Ga3AlN4 [P-43m, no. 215]
functional: GGA-PBEsol
cell parameter a: 4.468 Å

MgAl2 [Cmmm, no. 65]
functional: GGA-PBE
cell parameter a: 4.190 Å
b-axis lattice constant: 12.58 Å
c-axis length: 4.166 Å
mass density: 2.368 g/cm3
avg. NN distance rNN: 2.924 Å
minimum distance between any two atoms: 2.918 Å

TiNbGe4 [F222]
functional: r²SCAN
cell parameter a: 5.019 Å
b-axis lattice constant: 8.682 Å
c-axis length: 8.821 Å
mass density: 7.452 g/cm3
avg. NN distance rNN: 2.628 Å
avg. distance from Nb to its 10 NNs: 2.800 Å

Cs2NaCl3 [P-3m1, no. 164]
functional: GGA-PBEsol
cell parameter a: 4.499 Å
c-axis length: 11.50 Å